Calculated properties

[r2SCAN] a Si dangling bond (backed by two Si and one O) near the interface of SiO2 on Si(001), 1.2 Å into the Si from interface 1, total charge 0, reaction: Si-Cl + H2O → Si-OH + HCl (remark: one path at one site in one model; an end point may not be fully relaxed; only H's modes are counted; not checked against measurements): zero-point correction to the forward barrier (with hydrogen) = -0.122 eV, zero-point correction to the forward barrier (with deuterium) = -0.086 eV, zero-point correction to the reverse barrier (with hydrogen) = -0.021 eV, zero-point correction to the reverse barrier (with deuterium) = -0.015 eV, zero-point correction to the reaction energy (with hydrogen) = -0.101 eV, zero-point correction to the reaction energy (with deuterium) = -0.071 eV
[r2SCAN] V_N near the SiO2/Al0.25Ga0.75N interface on the polar faces of Al0.25Ga0.75N, 3.9 Å into the Al0.25Ga0.75N from interface 1, the metal face, (0001), of Al0.25Ga0.75N against SiO2, total charge +2, reaction: H in the N vacancy → the vacancy + H on a nearby anion (remark: one path at one site in one model; the products have a lower arrangement; only H's modes are counted; not checked against measurements): zero-point correction to the forward barrier (with hydrogen) = 0.000 eV, zero-point correction to the forward barrier (with deuterium) = 0.000 eV, zero-point correction to the reverse barrier (with hydrogen) = -0.180 eV, zero-point correction to the reverse barrier (with deuterium) = -0.127 eV, zero-point correction to the reaction energy (with hydrogen) = 0.180 eV, zero-point correction to the reaction energy (with deuterium) = 0.127 eV
[r2SCAN] interfacial O vacancy in Al-doped HfO2/SiO2 on Si(001), 0.8 Å into the amorphous SiO2 from interface 2, the first interface of SiO2 with HfO2, total charge 0, reaction: Si-Si + H2 → Si-H + H-Si (remark: one path at one site in one model; may include a change elsewhere in the stack; only H's modes are counted; not checked against measurements): zero-point correction to the forward barrier (with hydrogen) = 0.022 eV, zero-point correction to the forward barrier (with deuterium) = 0.015 eV, zero-point correction to the reverse barrier (with hydrogen) = -0.115 eV, zero-point correction to the reverse barrier (with deuterium) = -0.081 eV, zero-point correction to the reaction energy (with hydrogen) = 0.136 eV, zero-point correction to the reaction energy (with deuterium) = 0.096 eV
[r2SCAN] an O vacancy near the interface of orthorhombic HfO2(100) on amorphous SiO2, 3.0 Å into the orthorhombic HfO2 from interface 1, total charge +1, reaction: H in the O vacancy → the vacancy + H on a nearby anion (remark: one path at one site in one model; only H's modes are counted; not checked against measurements): zero-point correction to the forward barrier (with hydrogen) = 0.073 eV, zero-point correction to the forward barrier (with deuterium) = 0.052 eV, zero-point correction to the reverse barrier (with hydrogen) = -0.045 eV, zero-point correction to the reverse barrier (with deuterium) = -0.032 eV, zero-point correction to the reaction energy (with hydrogen) = 0.118 eV, zero-point correction to the reaction energy (with deuterium) = 0.084 eV